Simulation summary

Crystal & Case & Method & Remark & Log10 of the forward rate constant in s⁻¹ (200 °C) & Log10 of the forward rate constant in s⁻¹ (300 °C) & Log10 of the forward rate constant in s⁻¹ (400 °C) & Log10 of the backward rate constant in s⁻¹ (300 °C, per site at unit coverages) \\
\hline
the reaction HCOOH* → HCOO* + H* on Rh(111) precovered with 1.9 (EtCp) per nm² & 1.57 nm² cell & harmonic transition-state theory on r2SCAN+rVV10//rev-vdW-DF2 & the same calculation in rev-vdW-DF2 missed its lab check on clean surfaces' barriers; the slab's lower magnetic state isn't used & 13.0 & 13.1 & 13.1 & 5.2 \\